Computed values

r²SCAN gives NiLa₃Ge₂ (Pnma) a nearest neighbours (Ni–Ge) of 2.58 Å and a nearest neighbours (La–Ni) of 2.96 Å.
r²SCAN gives SnAgF₅ (C2/c) a nearest neighbours (Sn–F) of 1.94 Å and a nearest neighbours (Ag–F) of 2.34 Å.
r2SCAN+rVV10 predicts that Sn₃GeS₆ (P2₁/m) has a nearest neighbours (Ge–S) of 2.44 Å and a nearest neighbours (Sn–S) of 2.46 Å.
r2SCAN+rVV10 gives C₁₀H₁₁N₃O₃ (P-1) a nearest neighbours (C–H) of 1.08 Å, a nearest neighbours (O–N) of 1.23 Å, a nearest neighbours (C–N) of 1.32 Å and a nearest neighbours (C–O) of 1.41 Å.
r²SCAN gives PtPd₂Ge (Fmmm) a nearest neighbours (Pt–Ge) of 2.48 Å and a nearest neighbours (Pd–Ge) of 2.49 Å.
r²SCAN gives Ga₂Zr₄S (C2/m) a nearest neighbours (Ga–Ga) of 2.50 Å and a nearest neighbours (Zr–S) of 2.51 Å.
r²SCAN gives Rh₄NiCa₂B₄ (Fmmm) a nearest neighbours (Ni–B) of 2.05 Å, a nearest neighbours (Rh–B) of 2.12 Å and a nearest neighbours (Ca–B) of 2.96 Å.
r²SCAN predicts that FeNa₂IO₆ (P2₁/c) has a nearest neighbours (I–O) of 1.88 Å, a nearest neighbours (Fe–O) of 2.00 Å and a nearest neighbours (Na–O) of 2.32 Å.
r²SCAN predicts that IrRuSr₂O₆ (R-3) has a nearest neighbours (Ru–O) of 1.98 Å, a nearest neighbours (Ir–O) of 2.03 Å and a nearest neighbours (Sr–O) of 2.46 Å.
r²SCAN gives V₄InCuS₈ (I-4m2) a nearest neighbours (Cu–S) of 2.27 Å, a nearest neighbours (V–S) of 2.32 Å and a nearest neighbours (In–S) of 2.44 Å.
r²SCAN gives Ta2Pd8Ga (Immm) a nearest neighbours (Pd–Ga) of 2.38 Å, a nearest neighbours (Pd–Pd) of 2.68 Å and a nearest neighbours (Ta–Pd) of 2.71 Å.
r2SCAN+rVV10 predicts that U₂CeCs₃Te₆ (C2/m) has a nearest neighbours (U–Te) of 3.20 Å, a nearest neighbours (Ce–Te) of 3.22 Å and a nearest neighbours (Cs–Te) of 3.79 Å.
r²SCAN predicts that Y2Sc2CBi2 (I4/mmm) has a nearest neighbours (Sc–C) of 2.27 Å, a nearest neighbours (Y–C) of 2.51 Å and a nearest neighbours (Sc–Bi) of 3.19 Å.
r²SCAN predicts that Ni₉Ti₂Si (P4/mmm) has a nearest neighbours (Ni–Ni) of 2.44 Å, a nearest neighbours (Ni–Si) of 2.44 Å and a nearest neighbours (Ti–Ni) of 2.51 Å.
r2SCAN+rVV10 predicts that Ga₂BaPo₄ (I422) has a nearest neighbours (Ga–Po) of 2.74 Å and a nearest neighbours (Ba–Po) of 3.64 Å.
r²SCAN gives Nd₄Na₅Ge₄O₁₆F (I-4) a nearest neighbours (Ge–O) of 1.74 Å, a nearest neighbours (Nd–O) of 2.34 Å, a nearest neighbours (Na–O) of 2.36 Å and a nearest neighbours (Nd–F) of 2.60 Å.
r²SCAN gives IrScYO₆ (P-31c) a nearest neighbours (Ir–O) of 1.93 Å, a nearest neighbours (Sc–O) of 2.09 Å and a nearest neighbours (Y–O) of 2.29 Å.
r²SCAN predicts that Mn₅Hf (F-43m) has a nearest neighbours (Mn–Mn) of 2.46 Å and a nearest neighbours (Hf–Mn) of 2.91 Å.
r²SCAN gives YMn₆Sn₆ (Y166) (P6/mmm) a nearest neighbours (Mn–Sn) of 2.79 Å and a nearest neighbours (Y–Sn) of 3.07 Å.
r²SCAN gives Mg₁₄ScY (P4/mmm) a nearest neighbours (Mg–Mg) of 3.04 Å, a nearest neighbours (Sc–Mg) of 3.13 Å and a nearest neighbours (Y–Mg) of 3.20 Å.
r²SCAN gives Co₁₆Ta₆Si₇ (Fm-3m) a nearest neighbours (Co–Si) of 2.27 Å and a nearest neighbours (Ta–Co) of 2.71 Å.
r2SCAN+rVV10 gives AuCdCsSe₂ (Cmme) a nearest neighbours (Au–Se) of 2.43 Å, a nearest neighbours (Cd–Se) of 2.70 Å and a nearest neighbours (Cs–Se) of 3.67 Å.
r²SCAN predicts that ZnPd₂Mg₇ (P3m1) has a nearest neighbours (Mg–Pd) of 2.59 Å, a nearest neighbours (Mg–Zn) of 2.70 Å and a nearest neighbours (Mg–Mg) of 2.88 Å.
r2SCAN+rVV10 gives CaLiBrCl₂ (P2₁/m) a nearest neighbours (Li–Cl) of 2.36 Å, a nearest neighbours (Li–Br) of 2.51 Å and a nearest neighbours (Ca–Cl) of 2.74 Å.